{"formula": "ordered NaCl0.8Br0.2", "sg": "C2/m", "case": "(110) face, 15.1 Å thin film", "xc": "HISS", "electron affinity (EA) [eV]": 1.61}
{"formula": "CaSb", "sg": "P63/mmc", "case": "(10-10) surface, 12.3 Å film", "xc": "HISS", "computed energy band gap [eV]": 0.00}